Simulation summary

Q: What does r2SCAN give for RhZnH (P4/mmm)?
A: The volumetric mass density is 9.31 g/cm^3, the signed distance to the hull of all other phases (positive above) is 95 meV atom⁻¹, the cohesion energy is 3.28 eV atom⁻¹ and the Fermi-level density of states is 0.21 per eV per atom.

Task: estimate the r2SCAN result for malayaite (SnCaSiO5).
Answer: volumetric mass density 4.52 g/cm^3, signed distance to the hull of all other phases (positive above) -3 meV atom⁻¹ and cohesion energy 5.78 eV atom⁻¹
Experiment gives it a density of 4.3 g/cm³ (malayaite).

Task: estimate the r2SCAN+rVV10 result for BeF2 (P63mc).
Answer: volumetric mass density 1.73 g/cm^3, signed distance to the hull of all other phases (positive above) 29 meV atom⁻¹ and cohesion energy 5.38 eV atom⁻¹
As measured, BeF2 (amorphous, glass) has a density of 1.99 g/cm³. As measured, BeF2 (β-cristobalite, Fd-3m) has a cohesive energy of 359.4 kcal/mol.

Q: What does PBEsol give for Cr2B (Fddd)?
A: The volumetric mass density is 6.96 g/cm^3 and the Fermi-level density of states is 0.93 per eV per atom.
As measured, it has a density of 6.53 g/cm³ (orthorhombic, calculated from lattice constants).